HSE06@PBE gives the (110) facet of orthorhombic tridymite (SiO<sub>2</sub>) (C222<sub>1</sub>, no. 20) (4.4 Å film) an electron affinity (EA) of 2.50 eV. In experiments on SiO2 (amorphous), the electron affinity is 0.9 eV (300 K, approximate).
GGA-PBE gives the (11-20) surface of TaNbC2 (P-6m2) (4.5 Å film) (remark: doubtful: it includes the strain energy of another functional's geometry) a surface energy γ of 2.71 J/m².